Computed values

When a sheet of Al2TeSe is calculated with PET-MAD-S 1.6 (machine-learned potential), the energy of mixing from AlTe and AlSe as such sheets is 15.39 meV/atom.